Formula; Symmetry; Method; Exfoliation energy [meV/Å²]; Exfoliation energy [meV/atom]; Layer states at Fermi level [per eV per atom]; Layer step in vacuum level [eV]; Layer thickness between outermost nuclei [Å]
BaSrRh2Ge2; P4mm; r2SCAN+rVV10; 46.7; 134; 0.95; 0.20; 5.35